C2H6IP (Pbca); HSE06+D3; calculated band-gap energy 4.05 eV